DFT results

Calculations on RuBaO<sub>3</sub> [P2<sub>1</sub>/m] (on the lattice of SrRuO3) with HSE06 hybrid DFT yield a computed band gap E<sub>g</sub> of 1.5 eV. With r2SCAN meta-GGA, we obtain for FeTlF<sub>6</sub> [R-3] a V/N of 14 A^3/atom. Calculations on TaRu3 [Pm-3m] with MS-PBEl yield a V/N of 14 A^3/atom. With r2SCAN meta-GGA, we obtain for Ta8CP3 [P422] a near-Fermi-level density of states (DOS, window half-width ≈ 0.4 eV) of 0.524 states/eV per atom. Calculations on Al<sub>3</sub>ScN<sub>4</sub> [R3m] (-2.25% biaxial strain in the (11-20) plane) with r2SCAN meta-GGA yield a V/N of 11 A^3/atom. With GGA-PBEsol, we obtain for Be<sub>2</sub>Si<sub>2</sub>BiAs<sub>3</sub> [C2] a photon energy at which the absorption coefficient reaches 10 μm⁻¹ of 1.884 eV, a reflectivity R(λ = 589 nm) of 44.56 %, an optical constant n at 589 nm of 4.827, a 589 nm extinction coefficient of 0.935, an optical constant n at 193 nm of 1.206 and a 193 nm extinction coefficient of 2.647. Calculations on Ni<sub>2</sub>YGe<sub>2</sub> [P4/nmm] with GGA-PBEsol yield a heat of formation of -0.8 eV per atom. Calculations on AlZn<sub>7</sub>Eu<sub>2</sub> [P-4m2] with PBEsol+SOC (remark: doubtful) yield a near-Fermi-level density of states (DOS, window half-width ≈ 0.2 eV) of 1.303 states/eV per atom.